bare W(110), reaction Mo(NtBu)2(NMe2)2 → Mo(NtBu)2(NMe2)* + NMe2* (Mo(NtBu)2(NMe2)2 = bis(tert-butylimido)bis(dimethylamido)molybdenum) at a full inhibitor layer of 3-hexyne (bound by hexyne → C6H9* + ½ H2; 3.4 per nm²), 1.48 nm² cell, gas at 10 Pa
functional: transition-state theory on optB88-vdW//r2SCAN+rVV10
remark: not checked against measurements; a higher saddle may lie on the way; a product has no bond to the surface, and might desorb; its electronic state is in doubt; the product can fall back, so it assumes a further step that takes 1 s; with estimated vibrations
log10 of the net rate per site in s⁻¹, ignoring competing reactions (150 °C): -46.6
log10 of the net rate per site in s⁻¹, ignoring competing reactions (250 °C): -41.5
log10 of the net rate per site in s⁻¹, ignoring competing reactions (350 °C): -38.0

methylated a-SiO₂ (SiOCH model) with 2.8 Si-CH₃ and 1.4 OH per nm², reaction OH* + HCOOH → O2CH* + H2O, 1.45 nm² periodic slab, gas held at 10 Pa
functional: transition-state theory on ωB97M-V//r2SCAN+rVV10
remark: r2SCAN+rVV10 missed its lab check on sticking probabilities; one patch of a glass that a learned potential made; the saddle covers only part of the step; the slab may have a lower form
log10 of the net rate per site in s⁻¹, ignoring competing reactions (150 °C): -4.2
log10 of the net rate per site in s⁻¹, ignoring competing reactions (250 °C): -3.6
log10 of the net rate per site in s⁻¹, ignoring competing reactions (350 °C): -3.1
log10 of the net rate per site in s⁻¹, ignoring competing reactions (450 °C): -2.8

amorphous Si₃N₄ surface with 4.3 NH₂ nm⁻² and 4.3 NH nm⁻², reaction [C4H10N]H* + Hf(NMe2)4 → [C4H10N]Hf(NMe2)3* + HNMe2 (Hf(NMe2)4 = tetrakis(dimethylamido)hafnium) at a full inhibitor layer of butylamine (bound by BuNH2 → C4H11N*; 1.7 per nm²), less one molecule per cell,, 1.16 nm² periodic slab, gas held at 10 Pa
functional: transition-state theory on optB88-vdW//r2SCAN+rVV10
remark: not checked against measurements; its edge-sharing tetrahedra may be unusually reactive; one patch of a glass that a learned potential made; the slab has a lower form; with estimated vibrations
log10 of the net rate per site in s⁻¹, ignoring competing reactions (150 °C): 1.6
log10 of the net rate per site in s⁻¹, ignoring competing reactions (250 °C): 0.9
log10 of the net rate per site in s⁻¹, ignoring competing reactions (350 °C): -0.2

clean (0001) surface of ruthenium, reaction Ta(NMe2)5 → Ta(NMe2)4* + NMe2* (Ta(NMe2)5 = pentakis(dimethylamido)tantalum) at a full inhibitor layer of butanethiol (bound by BuSH → C4H9S* + ½ H2; 5.7 per nm²), 1.57 nm² periodic slab, gas held at 10 Pa
functional: transition-state theory on r2SCAN+rVV10
remark: not checked against measurements; a surface atom is drawn up, over an unknown barrier; from a constrained structure, not a true saddle; the final products' energy is unknown; the top may be a constrained point on the way into the layer; with estimated vibrations
log10 of the net rate per site in s⁻¹, ignoring competing reactions (150 °C): -82.1
log10 of the net rate per site in s⁻¹, ignoring competing reactions (250 °C): -67.7
log10 of the net rate per site in s⁻¹, ignoring competing reactions (350 °C): -57.8

amorphous Al2O3 with 7.2 OH per nm², reaction Si3H8 → SiH(SiH3)2* + H*, 1.11 nm² cell, gas at 10 Pa
functional: transition-state theory on ωB97M-V//r2SCAN+rVV10
remark: r2SCAN+rVV10 missed its lab check on sticking probabilities; a higher saddle may lie on the way; a product has no bond to the surface, and might desorb; includes a surface proton's move; one patch of a glass that a learned potential made; the product can fall back, so it assumes a further step that takes 1 s; the slab has a lower form; with estimated vibrations
log10 of the net rate per site in s⁻¹, ignoring competing reactions (150 °C): -11.9
log10 of the net rate per site in s⁻¹, ignoring competing reactions (250 °C): -12.5
log10 of the net rate per site in s⁻¹, ignoring competing reactions (350 °C): -12.8
log10 of the net rate per site in s⁻¹, ignoring competing reactions (450 °C): -13.1

clean (111) surface of copper, reaction CoCp2 → C10H9Co* + H* (by C-H scission; CoCp2 = bis(cyclopentadienyl)cobalt) at a full inhibitor layer of acetylacetone (enol) (bound by Hacac → C5H7O2* + ½ H2; 2.7 per nm²), 1.48 nm² periodic slab, gas held at 10 Pa
functional: transition-state theory on r2SCAN+rVV10
remark: not checked against measurements; assumes that the H is carried off; the inhibitors move aside, over an unknown barrier; with estimated vibrations
log10 of the net rate per site in s⁻¹, ignoring competing reactions (150 °C): -11.3
log10 of the net rate per site in s⁻¹, ignoring competing reactions (250 °C): -9.4
log10 of the net rate per site in s⁻¹, ignoring competing reactions (350 °C): -8.0

amorphous HfO₂ with 6.7 OH/nm², reaction O-H* + HfCp2Cl2 → O-Hf(C5H5)Cl2* + CpH (HfCp2Cl2 = dichlorobis(cyclopentadienyl)hafnium) at a full inhibitor layer of butanethiol (bound by BuSH + OH* → C4H9S* + H2O; 3.3 per nm²), less one molecule per cell,, 1.19 nm² periodic slab, gas held at 10 Pa
functional: transition-state theory on optB88-vdW//r2SCAN+rVV10
remark: not checked against measurements; from a constrained structure, not a true saddle; one patch of a glass that a learned potential made; with estimated vibrations
log10 of the net rate per site in s⁻¹, ignoring competing reactions (150 °C): -4.9
log10 of the net rate per site in s⁻¹, ignoring competing reactions (250 °C): -4.4
log10 of the net rate per site in s⁻¹, ignoring competing reactions (350 °C): -4.0